[r2SCAN meta-GGA] intermetallic ZrTaWTc3 (space group P3m1): volume = 16 Å3/atom
[PET-MAD] Zr2PN (space group P63/mmc): temperature derivative of pressure at constant volume and 300 K from a machine-learned interatomic potential = 4.05 MPa/K